Calculated properties

We ran r2SCAN meta-GGA on antisite Si on the C sublattice adjacent to O at an interstitial site in 4H-silicon carbide (4H polytype, charge 0, C1 symmetry, atom: the defect's O, with 3 Si as neighbours) (remark: the structure changed as it relaxed) and found that its largest eigenvalue of the on-site force-constant matrix (all other atoms held fixed) is 68.1 eV/Å², its intermediate principal value of the onsite force-constant tensor Φ_ii (all other atoms clamped) is 16.9 eV/Å² and its on-site force constant along the softest direction (all other atoms fixed) is 1.84 eV/Å².

We ran r2SCAN meta-GGA on B on Si's site next to interstitial Cu in alpha-quartz SiO2 [P3221] (charge +1, C1 symmetry, atom: the defect's B, with 4 O and 1 Cu as neighbours) and found that its largest eigenvalue of the on-site force-constant matrix (all other atoms held fixed) is 43.4 eV/Å², its intermediate principal value of the onsite force-constant tensor Φ_ii (all other atoms clamped) is 26.9 eV/Å² and its on-site force constant along the softest direction (all other atoms fixed) is 14.4 eV/Å².

When C on O's site next to interstitial H in monoclinic HfO2 [P21/c] (charge +3, at a 3-fold site of O, C1 symmetry, atom: the defect's C, with 1 H, 2 O and 3 Hf as neighbours) is calculated with r2SCAN meta-GGA, the largest eigenvalue of the on-site force-constant matrix (all other atoms held fixed) is 51.4 eV/Å², the intermediate principal value of the onsite force-constant tensor Φ_ii (all other atoms clamped) is 28.3 eV/Å² and the on-site force constant along the softest direction (all other atoms fixed) is 24.6 eV/Å².

When substitutional B adjacent to C at an interstitial site in diamond cubic silicon [Fd-3m, no. 227] (charge 0, C2v symmetry, atom: the defect's C, with 1 B and 2 Si as neighbours) is calculated with r2SCAN meta-GGA, the largest eigenvalue of the on-site force-constant matrix (all other atoms held fixed) is 33.2 eV/Å², the intermediate principal value of the onsite force-constant tensor Φ_ii (all other atoms clamped) is 22.8 eV/Å² and the on-site force constant along the softest direction (all other atoms fixed) is 4.57 eV/Å².

We ran r2SCAN meta-GGA on C substituting for Al adjacent to a vacancy on the Al sublattice in corundum (aluminum oxide) (charge -2, C3 symmetry, atom: the defect's C, with 3 O as neighbours) and found that its largest eigenvalue of the on-site force-constant matrix (all other atoms held fixed) is 73.5 eV/Å², its intermediate principal value of the onsite force-constant tensor Φ_ii (all other atoms clamped) is 73.1 eV/Å² and its on-site force constant along the softest direction (all other atoms fixed) is 21.2 eV/Å².